At the PET-MAD-S 1.6 (machine-learned potential) level, a neutral v_Nb center in tetragonal Ta-Nb-Al compound Ta2NbAl9 (space group No. 139) (48-atom simulation cell, with respect to the elemental phases) shows a defect formation enthalpy ΔHf of 3.04 eV.
According to PBEsol, the (11-20) surface of Ni3Fe (space group R-3m) (3.7 Å film) has an electronic density of states near the Fermi level (within about 0.2 eV) of 1.345 states/eV per atom, a spin polarisation near the Fermi level of -74.80 % and a largest atomic spin magnetic moment of 2.929 Bohr magnetons.
According to r2SCAN, a neutral v_In center in cubic Zr-In-Al compound Zr6InAl (space group No. 200) (calculated in a cell of 32 atoms) has an electronic density of states near the Fermi level (within about 0.4 eV) of 1.105 states/eV per atom.
According to HSEsol, a (10-10)-oriented trigonal Sc-Ni-Au compound Sc3NiAu2 surface (space group No. 164) (8.0 Å slab) has a calculated electronic band gap of 0.00 eV.